Crystal & System & Functional & Remark & O 1s core-level shift (CLS) from the mean O binding energy in the pristine film [eV] \\
\hline
InGaZnO$_{4}$ quenched into the amorphous state at 3 K ps⁻¹ & O atom (neighbours Ga at 1.95 Å (which has 5 O), Zn at 2.00 Å (5 O), In at 2.15 Å (5 O), In at 2.37 Å (6 O)), quenched structure 1, no defects & LAK ΔSCF on r2SCAN geometries & not checked against measurements; a learned potential made the glass & -0.29 \\